compound  system  functional  remark  result
OH/H-terminated Si(100)-(2×1) (one of each per dimer, all OH on the same side of the dimer row)  F atom (in a molecule with no bond to the surface; bonded to H; accepting an H bond from O, donating an H bond to O) of intact adsorbed HF, at a coverage of 0.85/nm²  HSE06 ΔSCF on r2SCAN+rVV10 geometries  not checked against measurements; the surface is metastable, as it has a lower form  F 1s BE shift (reference: F attached to H in HF vapor) -3.44 eV
bare (111)-oriented copper surface  F atom (bonded to Nb; F-Nb 1.84 Å) of intact adsorbed NbF5, at a coverage of 1.14/nm²  RPBE ΔSCF on r2SCAN+rVV10 geometries  not checked against measurements; a charge-transfer final state, so the main line may lie higher  ΔEB(F 1s) + Φ(adsorbate-free surface), relative to the average over 5 F bonded to Nb in gaseous NbF5 -2.73 eV
a-Si3N4 terminated by F (4.3 nm⁻²) and NH (4.3 nm⁻²)  F atom (in F5W; bonded to W; one of 5 alike) of reacted WF6 (split into F5W (on N) and F (on Si)), at a coverage of 0.86/nm²  HSE06 ΔSCF on r2SCAN+rVV10 geometries  not checked against measurements; one small patch, and a learned potential made the glass; the surface is metastable, as it has a lower form; other products may be lower; less sure, as electrons probably drifted into a level that the hole pulls down  F 1s BE shift (reference: F attached to W in WF6 vapor) -2.70 eV
amorphous Al2O3 surface at a coverage of 7.2 OH per nm²  F atom (in ClF; bonded to Cl) of reacted ClF3 (split into ClFO (with O from the slab, with no bond to the surface) and 2 × F (on Al)), at a coverage of 0.90/nm²  r2SCAN ΔSCF on r2SCAN+rVV10 geometries  not checked against measurements; one small patch, and a learned potential made the glass; the surface is metastable, as it has a lower form; other products may be lower; less sure, as electrons probably drifted into a level that the hole pulls down  ΔBE F 1s vs. gaseous ClF3 reference averaged over 3 F atoms bonded to Cl -2.41 eV; ΔBE_final(F 1s) vs. F bonded to Cl in gas-phase ClF3, averaged over 3 atoms of this kind -1.86 eV